Calculated properties

With DFT (r2SCAN), we obtain for La7Th8Al5 (P4/m) a density of 8.28 g/cm³, an energy above competing phases of 98 meV/atom, a cohesive energy of 4.79 eV/atom and a states at Fermi level of 1.11 per eV per atom. With DFT (r2SCAN), we obtain for Cd$_3$UO$_6$ (No. 14) a density of 8.22 g/cm³, an energy above competing phases of 12 meV/atom and a cohesive energy of 4.66 eV/atom. With rev-vdW-DF2, we obtain for CaSnGe$_4$Te$_6$ (No. 8) a density of 5.69 g/cm³ and an energy above competing phases of 44 meV/atom. Calculations on RbLi3S2 (C2/m) with DFT (r2SCAN) yield a density of 2.28 g/cm³, an energy above competing phases of 41 meV/atom and a cohesive energy of 3.31 eV/atom. Calculations on Sc$_3$ZrC$_3$ (No. 161) with r²SCAN+rVV10 yield a density of 4.66 g/cm³, an energy above competing phases of 141 meV/atom, a cohesive energy of 6.58 eV/atom and a states at Fermi level of 0.59 per eV per atom. With vdW-DF-cx, we obtain for 3R-tantalum disulfide a density of 7.14 g/cm³ and a states at Fermi level of 0.77 per eV per atom. Experimentally, TaS2 (hexagonal, P63/mmc) has a density of 6.86 g/cm³. Calculations on Li$_7$Pd$_4$Ga$_5$ (No. 215) with DFT (r2SCAN) yield a density of 6.12 g/cm³, an energy above competing phases of 5 meV/atom, a cohesive energy of 3.15 eV/atom and a states at Fermi level of 0.35 per eV per atom. With r²SCAN+rVV10, we obtain for Cs2RbYCl6 (Fm-3m) a density of 3.00 g/cm³, an energy above competing phases of 39 meV/atom and a cohesive energy of 3.97 eV/atom.